We ran HSE06 on LiMg11HgAu5Al6O24 (P2/m) and found that its calculated band gap is 1.90 eV.

We ran HSE06 on Ba3 Ir1 N3 (P6$_3$/m) and found that its calculated band gap is 0.00 eV.